Calculated properties

Crystal & System & Functional & Remark & Thermochemical threshold E$_{th}$(0 K) [eV] \\
\hline
gas-phase dissociative ionization e⁻ + LaPhCl2 → LaPhCl⁺ + Cl + 2 e⁻ & - & PBE0-D3(BJ)//ωB97X-D3(BJ) & not checked against measurements & 10.53 \\
gas-phase dissociative ionization e⁻ + TePh2 → TePh + Ph⁺ + 2 e⁻ & - & r²SCAN-D4//ωB97X-D3(BJ) & not checked against measurements & 10.70 \\
gas-phase ion-pair formation e⁻ + Ti(CH2Ph)Cl3 → TiCl3⁻ + CH2Ph⁺ + e⁻ & - & PBE0-D3(BJ)//ωB97X-D3(BJ) & not checked against measurements & 7.02 \\
gas-phase ion-pair formation e⁻ + SeCl(OtBu) → SeCl⁻ + OtBu⁺ (rearranged) + e⁻ & - & r²SCAN-D4//ωB97X-D3(BJ) & not checked against measurements & 5.88 \\
gas-phase dissociative electron attachment e⁻ + NbCl4(OiPr) → NbCl3(OiPr) + Cl⁻ & - & B2GP-PLYP-D3(BJ)//ωB97X-D3(BJ) & not checked against measurements & -0.15 \\
gas-phase dissociative electron attachment e⁻ + SbCl2(NHtBu) → SbCl2 + NHtBu⁻ & - & r²SCAN-D4//ωB97X-D3(BJ) & not checked against measurements & 1.88 \\
gas-phase ion-pair formation e⁻ + GeH3(NMe2) → GeH3⁻ + NMe2⁺ (rearranged) + e⁻ & - & r²SCAN-D4//ωB97X-D3(BJ) & not checked against measurements & 7.14 \\
gas-phase dissociative ionization e⁻ + MgCpPh → MgCp⁺ + Ph + 2 e⁻ & - & B2GP-PLYP-D3(BJ)//ωB97X-D3(BJ) & not checked against measurements & 9.78 \\
gas-phase ion-pair formation e⁻ + Ti(NH2)(NMe2) → Ti(NH2)⁻ + NMe2⁺ (rearranged) + e⁻ & - & CCSD(T)//ωB97X-D3(BJ) & not checked against measurements; a structure keeps a stray imaginary mode & 8.68 \\
gas-phase dissociative ionization e⁻ + Si(GeH3)(NMe2)3 → Si(GeH3)(NMe2)2 + NMe2⁺ (rearranged) + 2 e⁻ & - & r²SCAN-D4//ωB97X-D3(BJ) & not checked against measurements & 9.58 \\
the gas-phase dissociative ionization e⁻ + Hf(NMe2)3(NEtMe) → Hf(NMe2)2(NEtMe) + NMe2⁺ (rearranged) + 2 e⁻ & - & PBE0-D3(BJ)//ωB97X-D3(BJ) & not checked against measurements & 9.86 \\
gas-phase dissociative ionization e⁻ + AsCl2(SMe) → AsCl2 + SMe⁺ (rearranged) + 2 e⁻ & - & CCSD(T)//ωB97X-D3(BJ) & not checked against measurements & 10.37 \\
the gas-phase dissociative ionization e⁻ + W(O)Et4 → W(O)Et3⁺ + C2H5 + 2 e⁻ & - & B2GP-PLYP-D3(BJ)//ωB97X-D3(BJ) & not checked against measurements & 7.97 \\
the gas-phase dissociative electron attachment e⁻ + CoCp(CO)(py) → CoCp(CO)⁻ + pyridine & py: pyridine & B2GP-PLYP-D3(BJ)//ωB97X-D3(BJ) & not checked against measurements; a ground state's spin is unsure; spin-contaminated & -0.40 \\
gas-phase dissociative ionization e⁻ + Se(NHMe)(NEtMe) → Se(NEtMe)⁺ + NHMe + 2 e⁻ & - & CCSD(T)//ωB97X-D3(BJ) & not checked against measurements & 9.54 \\
gas-phase dissociative ionization e⁻ + NiH(iPr-amd) → Ni(iPr-amd)⁺ + H + 2 e⁻ & iPr-amd: N,N'-diisopropylacetamidinato & r²SCAN-D4//ωB97X-D3(BJ) & not checked against measurements & 8.76 \\
the gas-phase dissociative electron attachment e⁻ + ScCl2(NHtBu) → ScCl(NHtBu) + Cl⁻ & - & CCSD(T)//ωB97X-D3(BJ) & not checked against measurements & 1.91 \\
gas-phase dissociative ionization e⁻ + ZrPh(OMe)3 → ZrPh(OMe)2⁺ (rearranged) + OCH3 + 2 e⁻ & - & ωB97M-V//ωB97X-D3(BJ) & not checked against measurements & 10.63 \\
the gas-phase dissociative ionization e⁻ + GaCl3(NCMe) → GaCl2(NCMe) + Cl⁺ + 2 e⁻ & NCMe: acetonitrile & CCSD(T)//ωB97X-D3(BJ) & not checked against measurements & 17.39 \\
the gas-phase dissociative ionization e⁻ + Mg(OH)(Me-amd) → Mg(Me-amd)⁺ + OH + 2 e⁻ & Me-amd: N,N'-dimethylacetamidinato & ωB97M-V//ωB97X-D3(BJ) & not checked against measurements & 10.64 \\
gas-phase dissociative ionization e⁻ + PdMe2(PMe3) → PdMe(PMe3)⁺ + CH3 + 2 e⁻ & - & PBE0-D3(BJ)//ωB97X-D3(BJ) & not checked against measurements & 7.70 \\
gas-phase dissociative ionization e⁻ + InF3(NHMe2) → InF3⁺ + HNMe2 + 2 e⁻ & - & CCSD(T)//ωB97X-D3(BJ) & not checked against measurements & 14.96 \\
gas-phase dissociative electron attachment e⁻ + TiCl3(dmae) → TiCl2(dmae) + Cl⁻ & dmae: 2-dimethylaminoethoxo & PBE0-D3(BJ)//ωB97X-D3(BJ) & not checked against measurements & -0.05 \\
gas-phase dissociative ionization e⁻ + Fe(chd)(CO)3 → Fe(CO)3⁺ + chd + 2 e⁻ & chd: 1,3-cyclohexadiene & r²SCAN-D4//ωB97X-D3(BJ) & not checked against measurements & 10.58 \\